DFT results

DFT-PBE run on lonsdaleite (carbon), (10-10) surface, 4.4 Å layer with hydrogen surface passivation finished: surface energy relative to the bulk and H2 molecules = -0.734 J/m²
DFT-PBEsol run on SnGeSi4 in P-1, neutral Si_Ge, 36-atom simulation cell, with respect to the elemental phases finished: formation energy = 0.03 eV